Computed values

VSiGe in P3212 by r2SCAN+rVV10 (remark: doubtful: it includes the strain energy of another functional's geometry) => energy of mixing from VGe2 and VSi2 in the P6222 structure 34.98 meV/atom